Computed values

At the r2SCAN+rVV10 level, a surface Ti atom (bonded to 5 N, and to O of the adsorbate; level with the adsorbate-free surface's top heavy atom) beside intact adsorbed WOCl4 on pristine TiN(100) (surface coverage 0.86 nm⁻²) shows a shortest bond length Ti-N of 2.10 Å, a longest bond length Ti-N of 2.15 Å and a bond length Ti-O (to the adsorbate) of 2.03 Å.